Computed values

- orthorhombic Sn2BiSbSe5 (space group Cmc2_1): PBEsol formation energy -0.28 eV/atom
- tetragonal Hf4RuAg3 (space group P4/mmm): PET-OMat-S (machine-learned potential) shear modulus (Hill average) 35.79 GPa, Young's modulus (Hill average) 98.02 GPa, elastic constant C11 156.7 GPa, elastic constant C12 106.5 GPa, elastic constant C13 110.7 GPa, elastic constant C33 155.0 GPa
- Cd4S3 (space group R-3m): PBEsol density of states within about 0.2 eV of the Fermi level 0.166 states/eV per atom
- tetragonal B4P3Bi (space group I-42m): PBEsol (remark: doubtful) static dielectric constant 12.2
- PtGe4S2Te3 (space group Cm): PBEsol formation energy -0.12 eV/atom
- fergusonite LuNbO4 (space group C2/c), -1% uniaxial strain along [010]: HSE06 (remark: doubtful) electron effective mass 1.42 m_e
- Hf2SSe3 (space group P3m1), -1% biaxial strain in the (0001) plane: rev-vdW-DF2 energy relative to the unstrained cell 2.332 meV/atom, mean in-plane stress, positive in tension -1.506 GPa
- WMoS3Se, sheet, uniaxially strained in-plane by +2%, normal to a shortest lattice vector, remaining dimensions unchanged: PBEsol (remark: doubtful) hole mass (harmonic mean over directions) 0.488 m_e
- monoclinic SrAuS2 (space group C2/m): HSE06 volume 24.9 Å³/atom
- monoclinic BaAg2SnSSe3 (space group Cm): LDA density of states within about 0.2 eV of the Fermi level 0.030 states/eV per atom
- triclinic HfNb3In2 (space group P1), ε_biax = -3% in the (001) plane: r2SCAN longest distance from Hf to its first shell of neighbours 3.631 Å, strain normal to the (001) plane 2.752 %
- monoclinic CoTeBr (space group P2_1/m), using the CoTeI cell parameters: rev-vdW-DF2 bulk modulus 16 GPa
- MgZnPbMnO6 (space group R3): r2SCAN lattice constant a 5.220 Å, lattice constant c 13.80 Å, density 6.850 g/cm³, mean distance to the nearest neighbour 1.958 Å
- hexagonal PrNi5 (space group P6/mmm), ε_biax = +2.4% in the (0001) plane: MGGAC (remark: doubtful) magnetic moment 0.64 μB/atom
- monoclinic MoW6 (space group C2/m), 12 GPa: SCAN density of states within about 0.2 eV of the Fermi level 0.441 states/eV per atom
- Rb3CoH6 (space group Fm-3m), +2.4% biaxial strain in the (111) plane: r2SCAN electron effective mass 0.73 m_e
- rhombohedral Pd6Cu (space group R-3): EAM (force field) bulk modulus 188 GPa
- tetragonal MnFeNiB (space group I-4): PBE largest spin moment on one atom 1.760 μB
- Fe3RhPt2 (space group P3m1), on the lattice of Ru3RhPt2: r2SCAN density of states within about 0.2 eV of the Fermi level 0.912 states/eV per atom, spin polarisation near the Fermi level -29.76 %, largest spin moment on one atom 3.173 μB
- orthorhombic HfTiGe2O8 (space group Imm2), ε_biax = +1.5% in the (001) plane: HSE12s calculated smallest direct gap 3.839 eV
- Ge8SiC7 (space group P3m1), at 0.5 GPa: rev-vdW-DF2 calculated band gap 0.00 eV
- trigonal ZrTaNb (space group P3m1): PBEsol+DMFT largest lasting moment of a d shell in the paramagnet 0.140 μB, largest instantaneous moment of a d shell 1.746 μB, mass enhancement of the quasiparticles 1.053
- CaGe4O9 (space group C2), -1% biaxial strain in the (010) plane: r2SCAN-L calculated smallest direct gap 3.562 eV
- orthorhombic Cd2Zn2SeTe3 (space group Fmm2), Fmm2-ordered: HSE06 lattice constant a 8.780 Å, lattice constant b 8.822 Å, lattice constant c 12.57 Å, density 5.577 g/cm³, mean distance to the nearest neighbour 2.613 Å
- CrMnAs2 (space group Pmn21): HSEsol (remark: doubtful: it relaxed to a cell whose proportions differ from the given one's by over 8%) magnetic moment 1.75 μB/atom
- cubic Mg4Nb4FeRu3Ni4 (space group P-43m): PET-OMat-S (machine-learned potential) volume 14.7 Å³/atom
- tetragonal MgCd2Hg2Se5 (space group I-4m2): r2SCAN volume 28.6 Å³/atom
- cubic NbS2 (space group Pa-3): rVV10 density of states within about 0.4 eV of the Fermi level 1.050 states/eV per atom, shear modulus (Hill average) 33.94 GPa, Young's modulus (Hill average) 92.80 GPa, energy relative to the P63/mmc structure 350.9 meV/atom, Poisson's ratio (Hill average) 0.367, longitudinal speed of sound in a polycrystal 5.999 km/s
- hexagonal ReNi7 (space group P-6m2): PET-OMat-S (machine-learned potential) elastic constant C44 67.22 GPa, Poisson's ratio (Hill average) 0.328, longitudinal speed of sound in a polycrystal 5.624 km/s, transverse speed of sound in a polycrystal 2.843 km/s, elastic Debye temperature 423.5 K
- hexagonal TiCr2AlC2 (space group P6_3/mmc), +1.12% shear, axes [11-20] and [0001]: r2SCAN density of states within about 0.4 eV of the Fermi level 0.509 states/eV per atom, spin polarisation near the Fermi level 31.24 %, largest spin moment on one atom 1.570 μB
- trigonal V2Pt3S6Se4 (space group P3m1), using the Nb2Pt3S6Se4 cell parameters: r2SCAN+D3(BJ) mean distance to the nearest neighbour 2.440 Å, mean distance from the V site to its 6 nearest neighbours 2.473 Å
- GaSb (space group Pa-3): HSE06 density of states within about 0.4 eV of the Fermi level 0.074 states/eV per atom